Simulation summary

Crystal	Space group	Case	Functional	Band gap of the r2SCAN+U run from which G0W0 starts [eV]
rhombohedral vanadium molybdenum oxide (V3MoO6)	R3, #146	start: r²SCAN+U	DFT (r2SCAN+U)	0.72
ferropseudobrookite (ferrous dititanate)	-	start: r²SCAN+U	DFT (r2SCAN+U)	1.08
Li4Ni3Fe(PO4)4	Pm	start: r²SCAN+U	DFT (r2SCAN+U)	2.24